With PET-MAD-S 1.6 (machine-learned potential), we obtain for ordered Cs0.5K0.5LiSe in P4mm a mean atomic volume of 28 A^3/atom. With PBEsol, we obtain for Hg3ZnMg2Se3Te3 in Cm a mean atomic volume of 30 A^3/atom. With HSE06, we obtain for infinite-layer CuSrO2 (+2.25% uniaxial strain along [100]) a mean atomic volume of 13 A^3/atom. Calculations on Au3AgLa in Imm2 with HSE06 yield a mean atomic volume of 22 A^3/atom.